Computed values

ordered GaAs0.5Sb0.5 (space group No. 156), (11-20) surface, 10.6 Å film by PBEsol → VBM depth below vacuum 4.85 eV
ordered InP0.6Sb0.4 (space group No. 160), (11-20) surface, 4.3 Å film by PBE0 → VBM depth below vacuum 5.84 eV
yttrium aluminum nitride Y3AlN4 (space group No. 166), (11-20) surface, 6.7 Å film by PBE → VBM depth below vacuum 2.98 eV
lead mercury telluride PbHgTe2 (space group No. 160), two-dimensional structure, 2 layers by optB86b-vdW (remark: doubtful) → VBM depth below vacuum 5.23 eV